Calculated properties

Calculations on Ag4AuTe5 in I4/m with r2SCAN+rVV10 yield a bulk modulus of 64 GPa.
Calculations on Y4InGe3 in #25 with r²SCAN yield a bulk modulus of 79 GPa.
Calculations on Ba3(BO3)P in #194 with r²SCAN yield a bulk modulus of 49 GPa.
With r²SCAN, we obtain for La2RhGe2 in #12 a bulk modulus of 77 GPa.